DFT results

Compound  Symmetry  System  Method  Remark  Result
ferroelectric Pca2_1 Hf0.5Zr0.5O2(001) film sandwiched between Mo(110) electrodes under short-circuit conditions  -  8 cation planes thick, ordered alloy, bcc Mo strained to fit the film, abrupt single-domain model, polarization counted from cubic fluorite, with 1/2 O added and 1/2 H added for each outermost cation at its top interface, polarized away from the top interface  PBEsol on r²SCAN+rVV10 geometries  not checked against measurements; includes any change in the interface's reconstruction  energy change from the stoichiometric interface (relative to O2 and H2 at 0 K, uncorrected) -4.41 eV per OH added
beta-Si3N4  P63/m, hexagonal  Mg(Si), net spin 1 μB at charge -1 and 0 μB at charge -2  HISS  from an extrapolated curve; such barriers missed their lab check, and real ones can be far lower  classical hole capture barrier at charge -2 from the configuration coordinate diagram 0.28 eV